compound; system; theory; remark; result
Ru(CH3NC(CH3)NCH2)(Me-amd)(CO)2 adsorbed on Ru(0001); Me-amd: N,N'-dimethylacetamidinate; rev-vdW-DF2; some starts fell apart, so it may be short-lived; "net Bader charge on the adsorbate -1.07 e; work function change on adsorption (one adsorbate per 1.59 nm²) -1.01 eV; highest harmonic wavenumber of the adsorbate 3095 cm-1"
Ti(CH3NCH2)(N(CH3)2)Cl2 adsorbate on N–Ti-terminated TiN(100); -; rev-vdW-DF2; -; "net Bader charge on the adsorbate -0.93 e; work function change on adsorption (one adsorbate per 1.07 nm²) 0.54 eV; highest harmonic wavenumber of the adsorbate 3061 cm-1"